Simulation summary

compound & symmetry & case & method & remark & net moment [μB/atom] \\
\hline
Ti4Ir5Ni & P4/mmm, tetragonal & - & GGA-PBEsol & doubtful & 0.0 \\
SrPb2Cr3O9 & Fmm2, orthorhombic & - & PBE+U & - & 0.0 \\
Sr2GaMnO5F & Pmmm, orthorhombic & +3% shear strain between [100] and [001] & HSE06 hybrid DFT & not the ground state & 0.3 \\
FeCo2Ni & P4/mmm, tetragonal & +2.4% biaxial strain in the (001) plane & GGA-PBEsol & - & 1.6 \\
TiVO4 & P-421m & +2% uniaxial strain along [110], other dimensions held & GGA-PBEsol & - & 0.2 \\
Pb3Cr2Ge4O14 & P1, triclinic & - & PBE+U & - & 0.3 \\
MnVO4 & Cmmm, orthorhombic & -1% biaxial strain in the (001) plane & GGA-PBE & - & 0.6 \\
WCrN2 & P3m1 & - & GGA-PBEsol & - & 0.4 \\
CeAl4 & I4/mmm, tetragonal & - & r2SCAN meta-GGA & - & 0.2 \\
TaW2ReSe8 & Pmm2 & -1.6% uniaxial strain along [001] & GGA-PBE & - & 0.0 \\
Al2Ni & Fm-3m, cubic & on the lattice of Al2Cu & optB86b-vdW & - & 0.0 \\
MnPd2 & Pnma & -2% biaxial strain in the (001) plane & GGA-PBEsol & - & 0.0 \\